Simulation summary

1. reaction CHC* → CH* + C* on Ru/Si-terminated CsCl-type RuSi(110) precovered with 14.4 Si per nm², A = 0.97 nm²: optB88-vdW//rev-vdW-DF2 (remark: the same calculation in rev-vdW-DF2 missed its lab check on clean surfaces' barriers; the surface itself rearranges; an adsorbed state may be short-lived) reverse activation energy relative to the separately adsorbed products 3.07 eV
2. RuOF$_{4}$ + SiH$_{4}$ → RuH(SiH$_{3}$O)F$_{4}$ (addition, gas phase): PBE0-D3(BJ) on a saddle from the learned potential OrbMol-v2 (remark: not checked against measurements; DFT didn't confirm this saddle) electronic energy of the singlet transition state relative to the separated reactants 90.4 kJ mol⁻¹
3. hydroxylated wurtzite ZnO(0001), with 5.6 bridging OH per nm², surface O atom (bonded to H and Zn; accepting an H bond from O; 0.6 Å above the adsorbate-free surface's top heavy atom) beside reacted B2H6 (rearranged), coverage 0.92 per nm²: HSE06 ΔSCF on r²SCAN+rVV10 geometries (remark: its lab check passed, but had no case like this; the slab has an unscreened polarization field; the slab's own field lowers the top's lines by roughly 0.2 eV against the substrate's; other products may be lower) binding energy E$_{b}$ of the oxygen 1s level with respect to the vacuum level of the surface without adsorbates (calibrated to one measured line) 534.29 eV, O 1s core-level shift with respect to the substrate line 1.17 eV
4. monoclinic HfO2 in P21/c, Rh on Hf's site, charge +2, spin 3/2, about C1 symmetry, nucleus: O with 1 Rh at 1.90 Å and 2 Hf at 2.11 to 2.17 Å, 1.9 Å from the atom with the most spin: r²SCAN on HSE06 geometries (remark: a lower, rearranged state exists; in a test radical the isotropic part was over 25% off the all-electron value) ¹⁷O isotropic hyperfine coupling constant -6.94 MHz, ¹⁷O anisotropic hfi parameter (A∥ − a)/2 -8.33 MHz
5. reaction SiHCl$_{3}$* → SiCl$_{3}$* + H* on Ni-terminated δ-Ni$_{2}$Si(100) (axes b < a < c) precovered with 2.9 PF$_{3}$ per nm², A = 1.05 nm²: r²SCAN+rVV10//rev-vdW-DF2 (remark: the same calculation in rev-vdW-DF2 missed its lab check on clean surfaces' barriers; the layer rearranges into a higher form than its reference, and a lower one may exist) reverse activation energy relative to the separately adsorbed products 0.65 eV, transition-state energy referenced to the vapour-phase reactant -1.41 eV, ΔE$_{TS}$ relative to the clean surface (gas-phase reference for both) 0.34 eV
6. AlTiN$_{2}$ in I4$_{1}$/amd, #141, bound I–vacancy pair, with the vacancy on the Ti site,, I (neighbours: 6 N, 3 Ti), Al-on-Ti antisite: RPBE on rescaled r²SCAN geometries (remark: not checked against measurements; the small cell strains the interstitial, raising its energy; the lone vacancy reconstructs, with one Al atom moved from its own site to a site of Ti) E$_{b}$ of interstitial I to the vacancy (no ZPE, E$_{b}$ > 0 for attraction) 3.78 eV, E$_{b}$(I–vacancy) for interstitial I (positive = bound, incl. r²SCAN ZPE) 3.79 eV
7. CuAl$_{2}$ (copper dialuminide) in I4/mcm, #140, unsupported (100) film with a thickness of 1.1 nm, made, ordered oxygen adsorption at 3.5 atoms/nm² on the upper face of a slab of 11 atomic planes, each side ending in Al initially 1.09 Å from the Al plane beneath: RPBE on rescaled r²SCAN geometries (remark: not checked against measurements; partly reconstructed from the ideal cut) surface binding energy per adsorbed O atom with respect to ½ O$_{2}$ (negative if favourable, not ZPE-corrected) -3.78 eV
8. the reactant complex of the gas-phase abstraction Mo((CH3)3CN)2(N(CH3)2)2 + OH → Mo(CH3C(CH2)(CH3)N)((CH3)3CN)(N(CH3)2)2 + H2O, doublet: PW6B95-D3(BJ)//ωB97X-D3(BJ) (remark: not checked against measurements) H − H(separated reactants) at 298 K -154.9 kJ mol⁻¹